Calculated properties

RPBE//rev-vdW-DF2 run on reaction Ru(C2H5)Cp(CO)2* → Ru(CH3CH)Cp(CO)2* + H* on Ru(10-15) precovered with 11.8 H per nm², supercell area of 1.69 nm² (remark: the reactant is unbound in this method, so this means little; the top lies below the separated reactants or products) finished: forward activation barrier from the adsorbed reactant = -0.06 eV
rev-vdW-DF2 run on *MoO2I2 → *MoOI2 + *O on CH3*-precovered Mo(110), 7.1 CH3* nm⁻², supercell area of 1.12 nm² (remark: this method missed its lab check on clean surfaces' barriers; the saddle has no imaginary mode on a rigid slab) finished: forward activation barrier from the adsorbed reactant = 0.62 eV, ETS − E(gas-phase reactant) = -2.70 eV, ΔEa,app (covered − clean), with gas-phase reference states = 3.16 eV
rev-vdW-DF2 run on Al(C2H5)F* → Al(C2H5)* + F* on the Al-terminated NiAl(100) surface (remark: this method missed its lab check) finished: forward activation barrier from the adsorbed reactant = 0.38 eV
optB88-vdW//rev-vdW-DF2 run on elementary step cyclo[CCH(O)CH2CH2CCHCH2CH2]* → cyclo[CCCH2CH2CCH(O)CH2CH2]* + H* on the Ir(100) surface (remark: the same calculation in rev-vdW-DF2 missed its lab check) finished: forward activation barrier from the adsorbed reactant = 0.34 eV
rev-vdW-DF2 run on (CH3)2NNH2* → CH3N(CH2)NH2* + H* on Rh(111) precovered with 1.3 hfac nm⁻², 1.57 nm² cell, hfac: hexafluoroacetylacetonate (remark: this method missed its lab check on clean surfaces' barriers) finished: forward activation barrier from the adsorbed reactant = 0.68 eV
rev-vdW-DF2 run on the reaction Ni(CH2CHCH2)2* → Ni(CH2CHCH2)* + CH2CHCH2* on Ni/Si-terminated NiSi(111) precovered with 5.2 CH3 per nm², 1.16 nm² cell (remark: this method missed its lab check on clean surfaces' barriers; the saddle has no imaginary mode on a rigid slab; the surface itself rearranges; the layer rearranges into a higher form than its reference, and a lower one may exist; getting through the layer probably has a higher barrier; the saddle is mainly another motion than the bond's breaking) finished: forward activation barrier from the adsorbed reactant = 0.41 eV, ETS − E(gas-phase reactant) = -0.07 eV
optB88-vdW//rev-vdW-DF2 run on the reaction Hf(NH2)CpCl* → HfCpCl* + NH2* on Hf/N-terminated HfN(100) (remark: the same calculation in rev-vdW-DF2 missed its lab check) finished: forward activation barrier from the adsorbed reactant = 0.97 eV
RPBE//rev-vdW-DF2 run on the reaction H2* → 2 H* on Si-terminated CoSi2(111) precovered with 9.9 Cl per nm², 1.12 nm² cell (remark: the surface itself rearranges; the layer rearranges into a lower form than its reference; the layer has a lower arrangement that the search missed; the barrier may be too high, as the path starts above the reactants' lowest state; counts from the reactant's rearranged layer; the top may be too high, as its layer is in a higher form than the reactant's; may include a further rebuilding of the surface; DFT didn't follow the whole path) finished: forward activation barrier from the adsorbed reactant = 2.06 eV
optB88-vdW//rev-vdW-DF2 run on the reaction Cu(iPr-amd)* → Cu* + iPr-amd* on Al/Cu-terminated θ-CuAl2(101), iPr-amd: N,N'-diisopropylacetamidinate (remark: the same calculation in rev-vdW-DF2 missed its lab check; the saddle has no imaginary mode on a rigid slab) finished: forward activation barrier from the adsorbed reactant = 0.42 eV, ETS − E(gas-phase reactant) = -4.11 eV